Simulation summary

Task: estimate the r2SCAN result for BiFeF4 [P4/nnc].
Answer: crystallographic density D$_{x}$ 5.36 g/cm3, energy above the lowest-energy combination of other phases 191 meV atom⁻¹ and cohesive energy 3.90 eV per atom

Task: estimate the r2SCAN result for AlAgTi [P2/m, monoclinic].
Answer: maximum local magnetic moment 0.76 μB, J$_{s}$ 0.00 T, abs(P(E$_{F}$)) 0.00 % and magnetic energy difference ΔE = E$_{other}$ − E$_{FM}$ (lowest-energy other order) -18 meV per magnetic atom

Q: What does r2SCAN give for AgCuPd$_{2}$ [P4/mmm, tetragonal]?
A: The heat of formation is -0.08 eV per atom.

Q: What does r2SCAN give for Na$_{12}$K$_{17}$ [I$\bar{4}$3m, cubic]?
A: The bulk modulus is 5 GPa.

Task: estimate the HSE06 with spin-orbit coupling where it matters, averaged at 300 K, over all directions result for antifluorite beryllium carbide.
Answer: average hole effective mass (HSE06) 0.44 m_e

Q: What does r2SCAN give for the (10$\bar{1}$3) face of IrMn$_{3}$ [P6$_{3}$/mmc, hexagonal]?
A: The workfunction is 4.19 eV.

Q: What does HSE06 give for Sr$_{2}$WO$_{6}$ [P2$_{1}$/c, monoclinic]?
A: The heat of formation is -2.38 eV per atom.

Q: What does HSE06 give for Bi$_{2}$Sr$_{5}$Te$_{2}$ [Cmce, orthorhombic]?
A: The calculated bandgap is 1.36 eV.

Q: What does r2SCAN+rVV10 give for AgRa$_{6}$S$_{5}$ [P$\bar{3}$m1, trigonal]?
A: The calculated bandgap is 0.00 eV.

Task: estimate the r2SCAN result for MgAl$_{2}$O$_{4}$ (magnesium aluminate) [P3m1, trigonal].
Answer: crystallographic density D$_{x}$ 3.57 g/cm3, energy above the lowest-energy combination of other phases 24 meV atom⁻¹ and cohesive energy 6.12 eV per atom
As measured, MgAl2O4 (Fd-3m) has a density of 3.578 g/cm³ (single crystal) and a cohesive energy of 6.101 eV per atom.

Task: estimate the r2SCAN, against HSE06's band edges result for H$_{i}$ in ZnLaSbO [P4/nmm, tetragonal].
Answer: donor level below the CBM 0.39 eV, depth of the defect's deepest level from the nearer band edge 0.19 eV, acceptor charge transition level referenced to the VBM 0.19 eV and formation energy of H_i⁺ at the VBM 1.68 eV

Q: What does r2SCAN+U, of the electrons alone, at long wavelengths give for MoBa$_{2}$O$_{5}$ [Pna2$_{1}$, orthorhombic]?
A: The birefringence δ is 0.074 and the index of refraction is 2.068.